Computed values

| compound | symmetry | method | formation energy per atom [eV per atom] |
|---|---|---|---|
| Sc3N2 | R-3m | SevenNet-0 (machine-learned potential) | -1.60 |